Formula	System	Method	Remark	Energy relative to the monoclinic phase [meV per formula unit]
silicon-doped HfO₂, antipolar orthorhombic phase (Pbca), dopant concentration 18.8% of cation sites	fully relaxed, single Hf₂₆Si₆O₆₄ SQS	r2SCAN+rVV10	not checked against measurements; the monoclinic phase is strongly distorted	89.0
Gd,Ce-codoped t-ZrO₂ (P42/nmc) with 12.5% Gd and 6.25% Ce on the cation sublattice and 3.12% of O sites vacant for charge compensation	fully relaxed, single Zr₂₆Gd₄Ce₂O₆₂ SQS	DFT-r2SCAN	the same calculation in r2SCAN+rVV10 missed its lab check; the tetragonal cell has distorted in this method	-27.7